Computed values

Formula & Symmetry & Functional & Computed E$_{gap}$ [eV] \\
\hline
LiBS$_2$O$_8$ & Pc, #7 & HSE & 8.53 \\